Computed values

Within r²SCAN, TaHfSi2CGe3 (space group Cm) is found to have an average volume per atom of 18.4 A^3/atom. Within r²SCAN, NbAg3S4 (space group P-43m) is found to have an average volume per atom of 27.7 A^3/atom.